First-principles data

Task: estimate the MACE-MPA-0 (machine-learned potential) result for orthorhombic ZnCu2GeTe4 (Ama2, no. 40).
Answer: volume 28 Å³/atom

Task: estimate the WC result for monoclinic PbSnGe3Si (Cc, no. 9) (remark: doubtful: it includes the strain energy of another functional's geometry).
Answer: energy relative to the Cm order with 71% unlike pairs 0.382 meV/atom

Task: estimate the PBEsol result for orthorhombic silver thiophosphate (Pmn21, no. 31) (uniaxial [010] strain of -1.2%).
Answer: mean electron mass 0.20 m_e

Q: What does PET-MAD-S 1.6 (machine-learned potential) give for VPd2 (Immm) (+1% biaxial strain in the (010) plane)?
A: The energy relative to the unstrained cell is 1.380 meV/atom and the mean in-plane stress, positive in tension is 1.596 GPa.

Q: What does LC-ωPBE give for orthorhombic RhAuGeS4 (Imma, no. 74)?
A: The theoretical smallest direct gap is 5.712 eV and the median energy of the optical transitions is 9.143 eV.

Q: What does r2SCAN give for rhombohedral Ge7S2SeTe4 (R3m, no. 160) (biaxially strained by +1.6% in the (0001) plane)?
A: The strain normal to the (0001) plane is -1.968 %.

Task: estimate the HSE06 result for Li2ZnGeO4 (I-42m).
Answer: density 4.168 g/cm³, mean distance to the nearest neighbour 1.838 Å, lattice constant a 4.417 Å, lattice constant c 8.816 Å and mean distance from the O site to its 4 nearest neighbours 1.915 Å

Task: estimate the HSE06 result for Sb4N6Se (Pnnm).
Answer: mean electron mass 0.32 m_e

Q: What does MGGAC give for Y8Ni (P-62m)?
A: The theoretical band gap is 0.0 eV.

Task: estimate the r2SCAN result for tetragonal chromium hafnium niobium nitride (CrHf2NbN4) (I-4m2, no. 119).
Answer: net moment 0.4 μB/atom

Q: What does LDA give for rhombohedral chromium nickel telluride (CrNi3Te4) (R3m, no. 160) (ferromagnetic alignment)?
A: The volume is 21 Å³/atom.

Task: estimate the PET-OMat-S (machine-learned potential) result for TiRu2Pt (P4/mmm).
Answer: elastic constant C44 164.2 GPa, Poisson's ratio (Hill average) 0.281, longitudinal speed of sound in a polycrystal 5.612 km/s, transverse speed of sound in a polycrystal 3.099 km/s and elastic Debye temperature 421.3 K